Calculated properties

CaIrP in P213, Co_Ir, on 1 of 8 sublattice sites | PBEsol | substitution energy: 0.47 eV
ordered In0.5Ga0.5S0.75Te0.25 in P3m1 | r²SCAN+D3(BJ) | lattice constant a: 3.855 Å | lattice constant c: 16.29 Å
Au3Sb2 in R-3m, As_Sb, on 1 of 14 sublattice sites | r2SCAN | lattice constant a: 3.976 Å | lattice constant c: 24.35 Å | mean distance from the doped site to its 6 nearest neighbours: 2.723 Å | change in volume per atom: -0.969 %
SbTeY2 in R-3m | PET-OMat-S (machine-learned potential) | elastic constant C44: 46.48 GPa | Poisson's ratio (Hill average): 0.293 | longitudinal speed of sound in a polycrystal: 4.092 km/s | transverse speed of sound in a polycrystal: 2.213 km/s | elastic Debye temperature: 237.3 K
SrCu2Se2 in P-3m1, (11-20) surface, 10.3 Å film | N12 (remark: doubtful: it includes the strain energy of another functional's geometry) | surface energy: 0.31 J/m2
Heusler Cu2GaSc(110) surface, 10.8 Å thick film | HSE06 | work function: 3.91 eV
CaSc2Zn9 in C2/m, neutral Zn vacancy (site 1 of 4), 36-atom cell, from the pure elements | SevenNet-0 (machine-learned potential) | formation energy: 1.13 eV
Cl2O2W, S_Cl in a sheet, 12.5% S substitution | HSE06 (remark: doubtful) | calculated widest gap near the Fermi level: 1.291 eV